Calculated properties

Q: What does HSE06 ΔSCF on r2SCAN+rVV10 geometries give for a Cl atom (in C3H7Cl2Si; bonded to Si; one of 2 alike) of reacted Si(nPr)Cl3 (split into C3H7Cl2Si (on O) and Cl (on Hf)) on a-HfO2 (6.7 OH/nm²) (areal coverage of 0.84 per square nanometer) (remark: not checked against measurements; one small patch, and a learned potential made the glass; other products may be lower)?
A: The core-level Cl 2p3/2 binding-energy shift (relative to Cl bonded to Si in gaseous Si(nPr)Cl3) is -1.51 eV.

Task: estimate the B2GP-PLYP-D3(BJ)//ωB97X-D3(BJ) result for the gas-phase dissociative ionization e⁻ + GeCl(OMe) → Ge(OMe)⁺ + Cl + 2 e⁻ (remark: not checked against measurements).
Answer: 0 K thermochemical threshold energy 10.68 eV